Simulation summary

vacant O site near the boundary between HfO₂ and GaN(0001), 3.3 Å into the amorphous HfO2 from interface 1, the Ga face, (0001), of GaN against HfO2, at a site bonded to 4 Hf
functional: TASK
remark: one site in one model; one charge is only metastable; the glass itself may hold the carrier; the defect moves or rebonds away from this site; not converged with the cell's size; a lower structure may be missing; the same calculation in HSE06 missed its lab check
energy of the +2/-2 transition level relative to the valence-band edge of GaN: 3.82 eV

H interstitial defect near the Al₂SiO₅–GaN(0001) interface, 0.3 Å into the GaN from interface 2, the N face, (000-1), of GaN against Al2SiO5, bonded to 1 N at charge +1, bonded to 1 Si at charge -1
functional: r2SCAN meta-GGA
remark: one site in one model; one charge is only metastable; the same calculation in HSE06 missed its lab check
energy of the +1/-1 transition level relative to the valence-band edge of GaN: 2.46 eV

substitutional Ge at the Ga dangling-bond site (three N neighbours) near the interface between Si₃N₄ and the polar faces of GaN, 0.6 Å into the GaN from interface 1, the Ga face, (0001), of GaN against Si3N4
functional: HSE06 hybrid DFT
remark: one site in one model; this method missed its lab check
energy of the +2/+1 transition level relative to the valence-band edge of GaN: 1.01 eV
energy of the +1/0 transition level relative to the valence-band edge of GaN: 1.42 eV

(V_O + H) near the interface of GaN(0001) with overlying Al₂O₃, 4.8 Å into the amorphous Al2O3 from interface 1, the Ga face, (0001), of GaN against Al2O3
functional: r2SCAN meta-GGA
remark: one site in one model; the passivant doesn't stay bonded at the defect; includes a wider rearrangement of the stack; the same calculation in HSE06 missed its lab check
energy of the +3/+1 transition level relative to the valence-band edge of GaN: 1.44 eV

vacant O site near the boundary between SiO₂ and GaN(11̄00), 0.7 Å into the amorphous SiO2 from interface 1
functional: r2SCAN meta-GGA
remark: one site in one model; the same calculation in HSE06 missed its lab check
energy of the +1/0 transition level relative to the valence-band edge of GaN: 0.67 eV

near-interface Ga vacancy in a pseudomorphic Al₀.₅Ga₀.₅N/GaN(0001) heterostructure, 1.0 Å into the Al0.5Ga0.5N from interface 2, the N face, (000-1), of GaN against Al0.5Ga0.5N, at a site bonded to 4 N
functional: TASK
remark: one site in one model; one charge is only metastable; the defect moves or rebonds away from this site; the same calculation in HSE06 missed its lab check
energy of the +4/+3 transition level relative to the valence-band edge of GaN: -0.63 eV
energy of the +3/0 transition level relative to the valence-band edge of GaN: -0.12 eV

an Al vacancy near the interface of pseudomorphic Al0.25Ga0.75N on GaN(0001), 1.0 Å into the Al0.25Ga0.75N from interface 2, the N face, (000-1), of GaN against Al0.25Ga0.75N, at a site bonded to 4 N
functional: TASK
remark: one site in one model; a metastable level in HSE06; the defect moves or rebonds away from this site; the same calculation in HSE06 missed its lab check
energy of the +3/+2 transition level relative to the valence-band edge of GaN: 0.65 eV